Simulation summary

compound & space group & system & theory & remark & result \\
\hline
trigonal intermetallic RhPd & P$\bar{3}$m1, No. 164 & (0001) surface plane, slab thickness = 8.9 Å & TM & - & electronic density of states near the Fermi level (within about 0.2 eV) 1.693 states/eV per atom \\
SrS6 & C2/c & - & GGA-PBEsol & doubtful & m$_e$* 1.03 mₑ \\
orthorhombic scandium aluminum germanide (ScAlGe) & Cmcm, No. 63 & (1 0 0) surface plane, slab thickness = 9.8 Å & mBEEF & doubtful: it includes the strain energy of another functional's geometry & surface energy per unit area 1.27 J/m² \\
orthorhombic Ca$_5$SbP$_2$ & Fmmm, No. 69 & Te dopant on a P site, 1 of 8 replaced & DFT-LDA & - & substitutional energy -0.05 eV \\